Calculated properties

BiKRbCs (F4̄3m, cubic)
functional: r²SCAN+rVV10 shifted to the HSE06 gap
α_direct at λ = 589 nm: 20 per μm
η_max of an ideal 0.5 μm thick solar cell (direct transitions only): 30.1 %

LaAg8Se6 (R-3)
functional: r2SCAN
Ag 4d electron count per atom (filled states): 9.8
barycentre of the filled part of the Ag 4d band referenced to the Fermi energy: -3.70 eV
La 5d electron count per atom (filled states): 1.9
La 4f electron count per atom (filled states): 0.2
barycentre of the filled part of the La 4f band referenced to the Fermi energy: -0.91 eV
Se 4p electron count per atom (filled states): 4.7

Sc2NiIr (P4/mmm)
functional: r2SCAN
imaginary part of the interband dielectric function at 3 eV: 8.0
imaginary part of the interband dielectric function at 5 eV: 12

K2Sr2TeO6 (C2/m)
functional: r2SCAN
splitting of the top two valence bands: 0.12 eV

ZrBr₂ (R3m, rhombohedral)
functional: r²SCAN+rVV10
dNN(Zr–Br): 2.74 Å

Ir₂NiFe (P4/mmm, tetragonal)
functional: r2SCAN
E_f: -0.10 eV per atom

Hf6FeIn2 (P-62m)
functional: r2SCAN
net magnetic moment μ: 0.00 μB/atom

La3PSe6 (Cmc21)
functional: r²SCAN+rVV10
electron DOS effective mass: 3.7 m₀
electron effective density of states (Nc) at 300 K: 1.8e+20 per cm³
energy offset of the second conduction band from the first: 0.00 eV
mh*: 1.2 m₀
hole density-of-states effective mass: 2.2 m₀
Nv at 300 K: 8.3e+19 per cm³